tetragonal ZrRuGa₅ (P4/mmm); DFT (r2SCAN); volume 16.9 Å³ per atom